Calculated properties

cation-ordered orthorhombic ZnTiN2(010) slab, terminated by ZnTiN2 over ZnTiN2, pattern: 1 of 2 that end so / DFT-r2SCAN / specific surface energy 1.79 J/m^2
In2AlP3(116) slab (I-4m2), terminated by In2AlP3 over In2AlP3 / DFT-r2SCAN / specific surface energy 0.80 J/m^2
CaMg4Si3(001) slab (P4/mmm), terminated by a half layer of Ca over Si / DFT-r2SCAN / specific surface energy 1.11 J/m^2
MnNb4S8(0001) slab (P63/mmc), terminated by a half layer of Mn over 4 S / DFT-r2SCAN / specific surface energy 0.48 J/m^2
SrPtGe(100) slab (P213), terminated by Ge over Sr / DFT-r2SCAN / specific surface energy 1.11 J/m^2
Y3MgZn4 (R-3m), (01-18) surface, ending in Y over YMgZn4 / DFT-r2SCAN / specific surface energy 1.12 J/m^2
BaGd2PdO5(101) slab (P4/mbm), terminated by Gd over 2 O / DFT-r2SCAN / specific surface energy 1.30 J/m^2
Sr2Ga2S5(100) slab (Pbca), terminated by a half layer of Sr2S2 over S / DFT-r2SCAN / specific surface energy 0.48 J/m^2